## SrSeO4 (space group P21/c), on the r2SCAN structure
HSE06 with spin-orbit coupling results
theoretical direct band gap: 5.99 eV